Calculated properties

When 1H-MoTe₂ monolayer, free-standing, with one top-side Te point vacancy and one Ga atom (adsorbed state for incidence from below) is calculated with r²SCAN+rVV10 (remark: this method missed its lab check), the height above the sheet's mid-plane is -3.74 Å. When single Sr atom on freestanding h-BN monolayer with a 21.8° tilt grain boundary of pentagon-heptagon (5-7) pairs containing N-N bonds (adsorbed state for incidence from below) is calculated with r²SCAN+rVV10 (remark: this method missed its lab check), the height above the sheet's mid-plane is -2.20 Å. When one Cr atom on a suspended 1H-MoS₂ monolayer having a single upper-face S vacancy, with 4% biaxial tensile strain (at the energy maximum along the penetration reaction coordinate) is calculated with r²SCAN+rVV10 (remark: the top is a crossing of two electronic states), the height above the sheet's mid-plane is -0.62 Å, the Bader charge of Cr is 0.81 e, the Hirshfeld moment of Cr is 2.03 μB, the net spin moment is 0.0 μB, the shortest Cr-S distance is 2.19 Å and the shortest Cr-Mo distance is 2.28 Å. We ran r²SCAN+rVV10 on isolated Sr atom on defective free-standing ML GaS (one V_S, upper face) (at the energy maximum along the penetration reaction coordinate) and found that its height above the sheet's mid-plane is 0.28 Å, its Bader charge of Sr is 1.42 e, its Hirshfeld moment of Sr is 0.00 μB, its net spin moment is 0.0 μB, its shortest Sr-Ga distance is 2.79 Å and its shortest Sr-S distance is 2.89 Å. We ran r²SCAN+rVV10 on one cesium atom on an unsupported 1T-phase HfSe₂ monolayer with one selenium vacancy on the upper side (adsorbed state for incidence from below) (remark: this method missed its lab check) and found that its height above the sheet's mid-plane is -4.21 Å. We ran r²SCAN+rVV10 on one zirconium atom on an unsupported 1T-phase HfS₂ monolayer with one sulfur vacancy on the upper side (adsorbed state for incidence from below) (remark: this method missed its lab check) and found that its height above the sheet's mid-plane is -2.24 Å. We ran r²SCAN+rVV10 on Hf single atom on a free-standing 1H-MoSe₂ monolayer with a single O-for-Se substitution in the top Se layer (adsorbed state for incidence from below) (remark: this method missed its lab check) and found that its height above the sheet's mid-plane is -2.61 Å. When single N atom on free-standing 1H-MoS₂ (monolayer), O_S substitutional defect on the upper face (activated complex for permeation) is calculated with r²SCAN+rVV10, the height above the sheet's mid-plane is -0.86 Å, the Bader charge of N is -1.26 e, the magnetic moment in the PAW sphere of N is 0.01 μB, the shortest distance from the guest N to the sheet's S is 1.66 Å, the shortest distance from the guest N to the sheet's Mo is 2.02 Å and the largest displacement of an atom of the sheet is 0.33 Å.